Calculated properties

Task: estimate the HSE06-D3(BJ)//r²SCAN+rVV10 with a ωB97M-V cluster correction result for the etch step (*Ge)GeF3 + HF(g) → *GeH + GeF4(g) (HF breaking the last Ge-Ge back bond; once the site has reacted with 2 F2) on slab of Ge(110) whose top-layer atoms are each capped with one F (cell area 1.36 nm²) (remark: r2SCAN+rVV10 missed its lab check on barriers).
Answer: reaction barrier measured from the adsorbed initial state 2.33 eV and TS energy relative to isolated reactants 2.10 eV

Task: estimate the r²SCAN+rVV10 result for the reaction Br* + H* → HBr (ligand's removal by adsorbed hydrogen; following HBr → Br* + H*) on bare Cu(111) facet (0.88 nm² supercell) (remark: not checked against measurements; no saddle was found).
Answer: E$_{a}$ 1.99 eV